DFT results

Formula  Symmetry  Case  Theory  Remark  Result
hexagonal antiperovskite Ba3NBi  -  -  rev-vdW-DF2  -  volume 35 Å³ per atom
monoclinic GaAlBNAs2  Cm  -  r2SCAN  -  formation energy -0.2 eV per atom
tetragonal FrRbNa2OBr2  I4mm  -  PBEsol  -  mean electron effective mass 0.30 electron masses
tetragonal MoCu3Zn2  P4/mmm  -  r2SCAN  -  density 9.034 g/cm³; mean distance to the nearest neighbour 2.578 Å; lattice constant a 2.643 Å; lattice constant c 10.98 Å; mean distance from the Cu site to its 12 nearest neighbours 2.626 Å
trigonal ordered In0.75Al0.25As0.5Sb0.5  P3m1  -  MACE-MPA-0+D3(BJ) (machine-learned potential)  -  volume 30 Å³ per atom
monoclinic ordered Cd0.25Zn0.75S0.75Te0.25  Cm  -  PBEsol  -  shear modulus (Hill average) 24.29 GPa; Young's modulus (Hill average) 64.36 GPa; Poisson's ratio (Hill average) 0.325; longitudinal speed of sound in a polycrystal 4.370 km/s; transverse speed of sound in a polycrystal 2.225 km/s
spinel CdIn2O4  Fd-3m  +1% uniaxial strain along [001], other dimensions held  HSE06  -  lowest optical phonon at the zone centre (negative if imaginary) 90.21 cm⁻¹
orthorhombic ScNiC2  Amm2  -  PBEsol+DMFT  -  calculated band gap 0.0 eV
tetragonal Cs3ScF6  I4/m  -  PET-MAD-S 1.6 (machine-learned potential)  -  elastic constant C44 1.51 GPa; highest zone-centre vibration of the computed cell 492.5 cm⁻¹; Poisson's ratio (Hill average) 0.404
tetragonal Ga2AlBAs4  P-42m  -  PBEsol  -  hole mass (harmonic mean over directions) 0.165 m_e; shear modulus (Hill average) 50.87 GPa; Young's modulus (Hill average) 126.5 GPa; elastic constant C11 134.5 GPa; elastic constant C12 57.58 GPa
K3AgCl4  Cmmm  -  GW (G0W0 from HSE06)  -  calculated smallest direct gap 6.082 eV
triclinic ZnInGaTe2S2  P1  -  SOGGA  -  mean electron effective mass 0.13 electron masses
Ba2Sr2Pd  P4/mmm  -  HSE06  doubtful: it includes the strain energy of another functional's geometry  formation energy -0.3 eV per atom
ZnTa2O6  Imm2  -  r2SCAN  doubtful  hole mass (harmonic mean over directions) 1.616 m_e
orthorhombic Al2Rh  Pmmm  -  r2SCAN  -  calculated band gap 0.0 eV
AuCu5In2  I4/mmm  -  MACE-MPA-0 (machine-learned potential)  -  elastic constant C44 53.73 GPa; Poisson's ratio (Hill average) 0.351; longitudinal speed of sound in a polycrystal 3.969 km/s; transverse speed of sound in a polycrystal 1.902 km/s; elastic Debye temperature 257.0 K
Ruddlesden–Popper Sr4Ti3O10  -  +1% biaxial strain in (001), no Poisson relaxation  AM05  -  energy relative to the unstrained cell 2.555 meV/atom; mean in-plane stress, positive in tension 3.544 GPa
orthorhombic ordered Zr0.25Ti0.75C  Pmmm  -  r2SCAN  -  electron-phonon coupling constant λ 0.224; electrons' mean free path at 300 K 18.02 nm
orthorhombic Cs2K2Cu3Ag  Pmm2  -  r2SCAN  -  density of states within about 0.4 eV of the Fermi level 0.358 states/eV per atom; highest zone-centre vibration of the computed cell 233.6 cm⁻¹; energy of mixing from Cs4Cu3Ag and K4Cu3Ag in the Pmm2 structure 14.75 meV/atom
monoclinic Ba4SrN2S2  C2/m  -  PBEsol  doubtful  static dielectric constant 22
trigonal CdTiTeO6  P312  -  MACE-MPA-0 (machine-learned potential)  -  elastic constant C44 33.53 GPa; Poisson's ratio (Hill average) 0.313; longitudinal speed of sound in a polycrystal 5.579 km/s; transverse speed of sound in a polycrystal 2.911 km/s; elastic Debye temperature 415.5 K
MgBeGe2P4  I-4  -  PET-OMAD-S (machine-learned potential)  -  elastic constant C44 50.66 GPa; Poisson's ratio (Hill average) 0.282; longitudinal speed of sound in a polycrystal 6.333 km/s; transverse speed of sound in a polycrystal 3.488 km/s; elastic Debye temperature 429.8 K
orthorhombic Si2N2O  Cmc21  ε_biax = -1.5% in the (010) plane  PBEsol  -  calculated band gap 5.2 eV
trigonal Cs2NaRhCl6  P-3m1  -  PET-OMAD-S (machine-learned potential)  -  elastic constant C44 2.31 GPa; Poisson's ratio (Hill average) 0.256; longitudinal speed of sound in a polycrystal 2.144 km/s; transverse speed of sound in a polycrystal 1.228 km/s; elastic Debye temperature 131.5 K